According to GGA-PBEsol, AgAl4 (space group I4/mmm) (remark: doubtful) has a density of states within about 0.2 eV of the Fermi level of 0.328 states/eV per atom.